Simulation summary

harmonic transition-state theory on r2SCAN+rVV10//rev-vdW-DF2 run on SiF₃CH₃* → CH₃* + SiF₃* on Si-terminated tetragonal MoSi₂(112) (remark: the same calculation in rev-vdW-DF2 missed its lab check on barriers) finished: decadic logarithm of the forward rate coefficient in s⁻¹ at 200 °C = -5.9, decadic logarithm of the forward rate coefficient in s⁻¹ at 300 °C = -2.8, decadic logarithm of the forward rate coefficient in s⁻¹ at 400 °C = -0.7, log10 of the reverse rate constant in s⁻¹ at 300 °C, per site at unit coverages = -10.5, log10 of the probability of reaction per surface impingement from the gas at 300 °C = -15.7
rev-vdW-DF2 run on Sb_Mo defect 2.4 Å beneath the Si-terminated (110) surface of Mo₃Si (remark: metastable, as a structure with a displaced host atom lies over 1 eV lower) finished: height of Sb relative to the top atomic plane of the clean surface = -2.29 Å, displacement Δr of Sb from its nominal lattice site = 0.09 Å, d_min(Sb–Mo) = 2.57 Å, d_min(Sb–Si) = 2.64 Å, Bader charge of the antimony atom = -0.05 e, largest host-lattice atomic displacement u_max = 0.18 Å
rev-vdW-DF2 run on cyclo[C(CH)CCCCHCH]* + O* → cyclo[C(C)CCCCHCH]* + OH* on Ru(101̄5) (remark: this method missed its lab check) finished: Ea relative to separately adsorbed reactants = 1.60 eV
HSE06 (partly with r2SCAN force constants) + T-matrix and Boltzmann transport run on zinc-blende BP (No. 216), P-site Ge (GeP), q = -1, n_def = 1 × 10²⁰ cm⁻³, no scattering by free carriers (remark: the same calculation in r2SCAN missed its lab check on dopants that give free carriers) finished: κL (300 K, defect mass perturbation only) = 229 W/m·K, κL (300 K, defect IFC perturbation only) = 464 W/m·K
RPBE on rescaled r2SCAN geometries run on Ni₂Al₃ (No. 164), H at an interstitial site (Hᵢ), in equilibrium with H₂ at 1 bar, compound phases excluded (remark: not checked against measurements) finished: log10 of the equilibrium concentration of dissolved H in atoms per host atom at 100 °C = -10.4, log10 of the equilibrium concentration of dissolved H in atoms per host atom at 400 °C = -7.2, log10 of the equilibrium concentration of dissolved H in atoms per host atom at 800 °C = -5.7
RPBE//r2SCAN+rVV10 run on bare WC(0001), ending in W, reaction Ru(EtCp)2 → C14H17Ru* + H* (by C-H scission; Ru(EtCp)2 = bis(ethylcyclopentadienyl)ruthenium), surface cell area 0.88 nm² (remark: r2SCAN+rVV10 missed its lab check on barriers; crowded by its periodic images; the adsorbed molecule has a nearly broken bond) finished: activation barrier from the adsorbed state = 0.49 eV
transition-state theory on r2SCAN+rVV10 (no better than guessing on published processes) run on bare Mo(110) versus amorphous SiO2 with 4.1 OH per nm², initial uptake of Mo(CO)6 after the inhibitor (dimethylamino)trimethylsilane (100 Pa; a layer with a one-molecule gap in each cell wherever it stays), precursor at 10 Pa (remark: this method missed its lab check on sticking probabilities; first steps on ideal surfaces, not a film's selectivity; one patch of a glass that a learned potential made; the slab has a lower form; this approach missed its lab check on selectivity; uptake on Mo(110) may be too high; uptake on SiO2 is rough) finished: log10 uptake rate on Mo(110) minus log10 uptake rate on SiO₂ at 150 °C = 14.3, log10 uptake rate on Mo(110) minus log10 uptake rate on SiO₂ at 250 °C = 12.3
transition-state theory on PBE0-D3(BJ) run on gas-phase reaction MgMe2 + NH3 → MgMe(NH2) + CH4 (remark: not checked against measurements; the barrier from the reactants' complex may be much higher) finished: log10 of the rate per molecule in s⁻¹ at a co-reactant partial pressure of 100 Pa and 200 °C = 2.9, log10 of the rate per molecule in s⁻¹ at a co-reactant partial pressure of 100 Pa and 300 °C = 3.0, log10 of the rate per molecule in s⁻¹ at a co-reactant partial pressure of 100 Pa and 400 °C = 3.1
rev-vdW-DF2 run on PO adsorbed on the Mo(321) surface finished: shortest adsorbate-to-substrate O–Mo bond distance = 2.15 Å, shortest adsorbate-to-substrate P–Mo bond distance = 2.38 Å, O-P bond length of the adsorbed species = 1.76 Å
HSE06 ΔSCF on r2SCAN+rVV10 geometries run on amorphous SiO₂ surface at a coverage of 4.1 OH per nm², C atom (in a molecule with no bond to the surface; bonded to H, 2 C and Hf; one of 10 alike) of intact adsorbed HfCp2Me2, surface concentration Γ = 0.69 nm⁻² (remark: its lab check passed, but had no case like this; one small patch, and a learned potential made the glass; the surface is metastable, as it has a lower form) finished: C 1s binding energy (referenced to the vacuum level of the adsorbate-free surface, calibrated to one measured line) = 289.86 eV
DFT (r2SCAN) run on F_i defect in amorphous In-Ga-Zn oxide, cation ratio In:Ga:Zn = 5:1:6, charge -1, as a fluoride ion, with F bonded to Zn at 2.07 Å, Zn at 2.11 Å, In at 2.20 Å (remark: a learned potential made the glass) finished: highest harmonic vibrational frequency of the defect atoms (host fixed) = 366 1/cm, q_Bader of that F = -0.80 e
DFT (r2SCAN) run on monoclinic HfO₂, Co at an interstitial site (Coᵢ), net magnetization 1 μB (q = -2), 0 μB (q = -3) (remark: one charge is never the lowest (negative U); may be a broken-symmetry spin state; such values missed their lab check) finished: energy released on relaxing charge state -2 from the equilibrium geometry of charge state -3 to its own = 0.84 eV, S (q = -2, from the q = -3 geometry) = 28, effective harmonic phonon energy of the q = -2 potential energy curve in the -2/-3 configuration coordinate diagram = 23 meV, energy released on relaxing charge state -3 from the equilibrium geometry of charge state -2 to its own = 0.82 eV, S (q = -3, from the q = -2 geometry) = 26, effective harmonic phonon energy of the q = -3 potential energy curve in the -2/-3 configuration coordinate diagram = 24 meV